First-principles data

With r²SCAN, we obtain for Ca$_{2}$PdSiC$_{6}$ in P-6m2, #187 a formation enthalpy of -0.35 eV/atom. Calculations on cubic scandium nitride with HSE yield a formation enthalpy of -2.07 eV/atom. In the lab, it shows a formation enthalpy of -75 kcal/mol (298 K). Calculations on PbCO3 in R3m with r2SCAN+rVV10 yield a formation enthalpy of -1.52 eV/atom. Experiment gives PbCO3 (cerussite, Pnma) a formation enthalpy of -700 kJ/mol (298 K). With r2SCAN+rVV10, we obtain for LiScNi$_{2}$Sb$_{2}$ in P-4m2, #115 a formation enthalpy of -0.63 eV/atom. With r²SCAN, we obtain for ZrMoB$_{2}$ in Amm2, #38 a formation enthalpy of -0.72 eV/atom. Calculations on Zr$_{6}$CuBi$_{2}$ in P-62m, #189 with r²SCAN yield a formation enthalpy of -0.37 eV/atom. Calculations on LiNbTeO$_{6}$ in P3, #143 with vdW-DF-cx yield a formation enthalpy of -1.84 eV/atom. With r²SCAN, we obtain for NbSe (niobium monoselenide) in P-6m2, #187 a formation enthalpy of -0.68 eV/atom.